Calculated properties

MACE-MPA-0 (machine-learned potential) predicts that ZrW2Mo2C5 (P3m1) has a bulk modulus of 364 GPa.